Computed values

Compound & Symmetry & Method & E$_{form}$ [eV per atom] \\
\hline
hexagonal Ti$_{2}$ZnN & P6$_{3}$/mmc & r2SCAN & -1.14 \\
Hf2Tl2C & P-3m1 & r2SCAN+rVV10 & -0.47 \\